1. ZrHfSi2(010) surface in Pmc21, 10.5 Å film: PBEsol work function 3.9 eV
2. In2SeS in R3m, freestanding sheet, 3 layers: PBE+D3(BJ) calculated band gap 0.9 eV
3. NbTaS4 in P63/mmc, neutral vacancy on the S sublattice (next to 3 Nb), 36-atom cell, from the pure elements: PET-OMAD-S (machine-learned potential) (remark: doubtful: it includes the strain energy of another functional's geometry) formation energy 2.1 eV
4. AuPt7 in Fm-3m, neutral Au-on-Pt antisite (next to 12 Pt), 32-atom cell: PW91 density of states within about 0.4 eV of the Fermi level 1.214 states/eV per atom
5. Au2Li in P-3m1, neutral Li interstitial, under +1.2% of biaxial strain in the (0001) plane ({111} on the underlying cubic axes), 27-atom cell: r2SCAN+SOC density of states within about 0.4 eV of the Fermi level 0.237 states/eV per atom
6. niobium mononitride(110) surface in I41md, 7.2 Å film: PW91 (remark: doubtful: it includes the strain energy of another functional's geometry) surface energy 2.7 J/m²
7. SnZrPb2O6 in P4mm: PBE lattice constant a 4.172 Å, lattice constant c 8.392 Å, density 8.187 g/cm³, mean distance to the nearest neighbour 2.164 Å, mean distance from Sn to its 6 nearest neighbours 2.093 Å
8. InAlN2 in R3m, O substituting for N (next to 1 Al and 3 In), 1 in 14: r2SCAN lattice constant a 3.294 Å, lattice constant c 16.56 Å, mean distance from the doped site to its 4 nearest neighbours 2.089 Å, change in volume per atom 0.350 %
9. Mg2Na4SeS3 in Fmm2: PBEsol bulk modulus 27 GPa
10. ZnTi2, (001)-cut slab, about 11 Å thick, with Hf for the outermost Ti: PBEsol work function 4.3 eV
11. silver nitrite in Imm2, Cd dopant on an Ag site, 1 in 8: vdW-DF2 (remark: doubtful: the moment doesn't fit the electron count, so bands are partly filled on this k-mesh) net spin moment of the cell 0.533 μB, largest spin moment on one atom 0.089 μB
12. LaAuAl3 in I4mm, (100) surface, 6.6 Å film: MACE-MPA-0 (machine-learned potential) surface energy 1.1 J/m²